First-principles data

Q: What does DD-RSH-CAM give for Pᵢ in HZO [P2₁, No. 4] (an ordered alloy) (remark: the guest may have taken a host atom's site; this charge state isn't settled)?
A: The distance between P and its nearest neighbor Hf in the -5 charge state is 2.42 Å.